DFT results

SrYb$_{3}$O$_{4}$ (space group Pm$\bar{3}$m) by r²SCAN -> ΔH$_{f}$ -3.1 eV/atom
V$_{2}$TcO$_{7}$ (space group Cmmm) by r2SCAN+U -> ΔH$_{f}$ -2.1 eV/atom
CsTlF$_{3}$ (space group I4/m) by r2SCAN+rVV10 -> ΔH$_{f}$ -2.5 eV/atom
CsCl-type LaTl (space group Pm-3m) by GGA-PBE -> ΔH$_{f}$ -0.4 eV/atom
cesium tin fluoride (space group Pnma) by r²SCAN -> ΔH$_{f}$ -2.7 eV/atom
LiLaOTe (space group P4/nmm) by r2SCAN+rVV10 -> ΔH$_{f}$ -2.5 eV/atom
ZrTi$_{3}$Rh$_{4}$ (space group Cmmm) by r²SCAN -> ΔH$_{f}$ -0.8 eV/atom
sodium phosphide (space group Fm$\bar{3}$m) by HSE -> ΔH$_{f}$ -0.3 eV/atom; vs measured: Na3P (Na3As type, P63/mmc): formation enthalpy = -32 kcal/mol, or -0.347 eV/atom
Ba(OH)2 (space group Cc) by r²SCAN -> ΔH$_{f}$ -1.9 eV/atom; vs measured: Ba(OH)2 (phase not stated): formation enthalpy = -946.4 kJ/mol (298 K)
Mg(CN)$_{2}$ (space group P$\bar{3}$m1) by r²SCAN -> ΔH$_{f}$ 0.1 eV/atom
CaFe2O4-type strontium samarium oxide by HSE -> ΔH$_{f}$ -3.3 eV/atom
KCu$_{2}$IBr$_{2}$ (space group P$\bar{4}$m2) by r²SCAN -> ΔH$_{f}$ -0.8 eV/atom